[HISS+SOC] Zn₃Hg₃S₂Se₄ [P3m1], neutral vacancy on the sulfur sublattice (next to 4 Hg), 48-atom cell: computed widest gap near the Fermi level = 1.297 eV, computed gap between filled and empty levels = 1.297 eV
[B3PW91] LaCsTe₂ [P6₃/mmc], neutral vacancy on the tellurium sublattice, 32-atom cell (remark: doubtful: the moment doesn't fit the electron count, so bands are partly filled on this k-mesh): computed widest gap near the Fermi level = 1.296 eV, computed gap between filled and empty levels = 0.000 eV, net spin moment of the cell = 1.5 μB, largest spin moment on one atom = 0.083 μB
[LDA] AlGa₂Sb₃ [Pmm2]: computed widest gap near the Fermi level = 0.268 eV, computed gap between filled and empty levels = 0.268 eV
[r²SCAN] Cs3PoSe [P-6], S substituting for Po (site 2 of 2), 1 in 6: computed widest gap near the Fermi level = 1.391 eV, computed gap between filled and empty levels = 1.391 eV
[PBEsol] MgSr₂PoO₆ [C2/m]: computed widest gap near the Fermi level = 2.965 eV, computed gap between filled and empty levels = 1.220 eV
[HISS] rutile germanium dioxide [P4₂/mnm]: computed widest gap near the Fermi level = 5.407 eV, computed gap between filled and empty levels = 5.407 eV; vs experiment: band gap 4.68 eV (rutile)
[BEEF-vdW] AuCsNH₃ [C2/c], barium replacing cesium, 1 in 8 (remark: doubtful): computed widest gap near the Fermi level = 0.405 eV
[HSE06] In₃Sc₂YN₆ [Pmm2], germanium replacing indium (site 1 of 3), 1 in 6: computed widest gap near the Fermi level = 1.495 eV, computed gap between filled and empty levels = 0.000 eV
[GW (G0W0@r²SCAN)] SnPb₅SSe₅ [P1], neutral vacancy on the selenium sublattice (site 2 of 5), 36-atom cell (remark: doubtful: the cells may differ in a second way, such as a distortion that only some of them made, so their differences needn't come from the stated change): computed widest gap near the Fermi level = 0.522 eV, computed gap between filled and empty levels = 0.522 eV
[HSE06] YAgS2 [C2/m], neutral Y vacancy, 32-atom cell: computed widest gap near the Fermi level = 2.783 eV, computed gap between filled and empty levels = 0.000 eV
[HSE06] Cs2MnCl4 [C2/m]: computed widest gap near the Fermi level = 5.360 eV, computed gap between filled and empty levels = 5.360 eV, largest spin moment on one atom = 4.542 μB; vs experiment: Cs2MnCl4 (α (low-temperature, K2NiF4 type), I4/mmm): ordered moment 4.9 μB (for Mn, 4.2 K, neutron diffraction)
[r²SCAN] Al₂Ga₅Sb₇ [Cm]: computed widest gap near the Fermi level = 0.595 eV, computed gap between filled and empty levels = 0.595 eV